Simulation summary

[ωB97M-V//ωB97X-D3(BJ)] gas-phase dissociative electron attachment e⁻ + Rh(hfac) → Rh⁻ + hfac, hfac: hexafluoroacetylacetonato (remark: not checked against measurements; a ground state's spin is unsure; an atom's spin-orbit lowering may be too small): thermodynamic threshold (T = 0 K) = 2.85 eV
[LAK on r2SCAN geometries] amorphous In-Ga-Zn-O (In:Ga:Zn = 5:1:3), O atom (bonded to 3 In and 1 Zn; 3.38 Å from the defect) at interstitial H (charge +1; as a hydroxyl; nearest metals Zn at 2.2 Å, Ga at 2.5 Å, In at 2.7 Å, In at 2.7 Å and In at 2.7 Å) (remark: such values missed their lab check; a learned potential made the glass; the structure isn't a minimum in HSE06): ¹⁷O QCC (C_Q) = 2.10 MHz
[r2SCAN on r2SCAN+rVV10 geometries] hydroxylated (0001) surface of wurtzite ZnO with 5.6 bridging OH groups per nm², surface O atom (bonded to H and Zn; accepting an H bond from O; 0.2 Å above the adsorbate-free surface's top heavy atom) beside the adsorbed product of the step O-H* + ZrCl4 → O-ZrCl3* + HCl, adsorption density 0.92 nm⁻² (remark: the slab has an unscreened polarization field; the product may have lower forms): Bader atomic charge q(O) in the electronic ground state = -1.30 e, Q_Bader of O (final state, incl. core-hole charge) = -0.80 e
[scalar-relativistic MP2] magnesium–calcium neutral-atom pair in isolation, lowest electronic state found, relative to the separated-atom limit (remark: not checked against measurements; less sure, as one determinant describes the pair poorly): interatomic potential energy U(r) at r = 1.4 Å = 19.11 eV, interatomic potential energy U(r) at r = 1.5 Å = 14.40 eV, interatomic potential energy U(r) at r = 1.6 Å = 11.23 eV, interatomic potential energy U(r) at r = 1.8 Å = 7.360 eV, interatomic potential energy U(r) at r = 2.4 Å = 2.329 eV, interatomic potential energy U(r) at r = 2.6 Å = 1.683 eV
[PBEsol + Boltzmann transport with a constant mean free path] cubic ReO3, after r2SCAN structural relaxation (remark: the same calculation in r2SCAN missed its lab check): ordinary RH at 295 K (low-field limit, negative if electron-like) = -2.46 ×10⁻¹⁰ m³/C
[r2SCAN+rVV10] clean 2×1-reconstructed Si(001) surface containing rebonded SB steps, reaction SiH3CH3(g) → SiH2CH3* + H* (dissociative adsorption) at the two atoms of the upper terrace's last dimer (bare Si and bare Si), 4.73 nm² slab cell (remark: the steps were kept buckled, though a level form with spins is lower in some methods): zero-point vibrational contribution to the energy of the activated complex, relative to the separated reactants = 0.01 eV, zero-point energy correction to the reaction energy from the separated reactants to the product = 0.05 eV
[r2SCAN-D4//ωB97X-D3(BJ)] gas-phase ion-pair formation e⁻ + Sb(NMe2)3 → Sb(NMe2)2⁺ + NMe2⁻ + e⁻ (remark: not checked against measurements): thermodynamic threshold (T = 0 K) = 7.62 eV
[HSE06-D3(BJ)//r2SCAN+rVV10 with a ωB97M-V cluster correction] H-covered Ge(001)-2×1, strained by −3.0% in its plane, reaction H* + H* → H2(g) (recombinative desorption) at the two atoms of one dimer (Ge-H and Ge-H), 2.41 nm² cell (remark: not checked against measurements): ΔE_rxn (separated products) = 1.48 eV, reaction energy, final state = products on the surface before desorption = 1.38 eV, E_des of the gaseous product = 0.10 eV
[rev-vdW-DF2] the reaction RhCl(PF3)2* → RhCl(PF3)* + PF3* on Rh(111) precovered with 6.4 Cl per nm², 1.57 nm² cell (remark: this method missed its lab check on clean surfaces' barriers; the saddle has no imaginary mode on a rigid slab; the saddle is mainly another motion than the bond's breaking): Ea from the adsorbed reactant = 1.29 eV, TS energy shift, covered minus clean surface, gas-referenced = 2.57 eV
[r2SCAN molecular dynamics] bare Pt(111), one impact of a neutral 6.8 eV Xe atom, incident at 30° from the normal, on a line that passes 1.76 Å from Pt at the top and 1.02 Å from Pt at the top, slab at 0 K (remark: not checked against measurements; one trajectory, not a mean): number of substrate bonds left broken = 0.00
[scalar-relativistic PBE0] vanadium–yttrium neutral-atom pair in isolation, lowest electronic state found, relative to the separated-atom limit (remark: not checked against measurements): interatomic potential energy U(r) at r = 2 Å = -0.302 eV, interatomic potential energy U(r) at r = 2.2 Å = -0.738 eV
[transition-state theory on HSE06-D3(BJ)//r2SCAN+rVV10 with a ωB97M-V cluster correction] amorphous SiO2 slab terminated with OH at an areal density of 4.1 nm⁻², etch step (*O)3SiCl + HCl(g) → (*O)2SiCl2 + *OH (HCl breaking the Si-O back bond), initial d(Si-O) = 1.61, 1.62, 1.64 Å and d(Si-Cl) = 2.04 Å at the reacting Si, 1.64 Å bond broken, cell area 1.45 nm² (remark: r2SCAN+rVV10 missed its lab check on barriers; one patch of a glass that a learned potential made; one site of one small amorphous model; the reference surface relaxed to a lower form; the surface is metastable, as it has a lower form): log10 of the forward rate per vacant site (s⁻¹) from the gas at a reactant partial pressure of 1 Torr and 25 °C = -15.4, log10 of the forward rate per vacant site (s⁻¹) from the gas at a reactant partial pressure of 1 Torr and 250 °C = -7.9, log10 of the forward rate per vacant site (s⁻¹) from the gas at a reactant partial pressure of 1 Torr and 600 °C = -3.8, log10 k (k in s⁻¹, reaction from the adsorbed state, 25 °C) = -12.6, log10 k (k in s⁻¹, reaction from the adsorbed state, 250 °C) = -2.2, log10 k (k in s⁻¹, reaction from the adsorbed state, 600 °C) = 3.4